Calculated properties

crystal  symmetry  system  method  remark  result
AlBN2  P3m1  -2.4% biaxial strain in the (0001) plane, other dimensions held  DFT-LDA  -  calculated band gap 3.72 eV
Al3GaP2As2  Fmm2, #42  -  GFN1-xTB (tight binding)  -  volume 21.8 Å³/atom
As8Te9  R-3m, #166  -  PBE+D4  doubtful: it includes the strain energy of another functional's geometry  formation energy -0.01 eV/atom
Ba2LiScO4  P4/mmm  +1% biaxial strain in the (001) plane  MACE-MPA-0 (machine-learned potential)  -  energy relative to the unstrained cell 1.830 meV/atom; mean in-plane stress, positive in tension 1.624 GPa
Ga2Al2N3Sb  Pm, #6  -0.75% equibiaxial strain in (001)  DFT-LDA  -  volume 14.2 Å³/atom
HfTiSe4  P-3m1, #164  constrained to the HfTiS4 lattice  DFT-LDA  -  density of states within about 0.2 eV of the Fermi level 0.252 states/eV per atom
fluorite-type NiSi2  -  -  DFT (PBE)  -  lowest optical phonon at the zone centre (negative if imaginary) 297.2 cm⁻¹
Mo2S3Te  -  2D slab, -3% equibiaxial in-plane strain  DFT (PBE)  -  hole mass (harmonic mean over directions) 4.527 m_e